DFT results

Task: estimate the PBE0-D3(BJ)//ωB97X-D3(BJ) result for gaseous MgCl(NHMe) (name: chloro(methylamido)magnesium) (remark: not checked against measurements).
Answer: vertical ionization energy 8.25 eV, adiabatic ionization energy 7.95 eV, vertical electron affinity 0.22 eV, adiabatic electron affinity 0.79 eV and anion vertical detachment energy 1.46 eV

Task: estimate the GGA-PBEsol result for Al3Hf as a non-crystalline solid (formed by rapid cooling of the melt) (remark: a learned potential made the glass).
Answer: density of states at the Fermi level 0.47 states/(eV atom) and energy above the I4/mmm crystal 0.229 eV/atom